Simulation summary

## CuLaSTe (P2_1/c), (010) in-plane biaxial strain of +0.75%
PBEsol results
calculated bandgap energy: 0.35 eV

## FePTe3, two-dimensional (2D) nanosheet, uniaxially strained in-plane by +2%, normal to a shortest lattice vector
WC results
density of states N(E) averaged over approximately EF ± 0.2 eV: 0.755 states/eV per atom
strain energy per atom: 2.229 meV per atom
σ2D (uniaxial, tensile positive): 0.939 N/m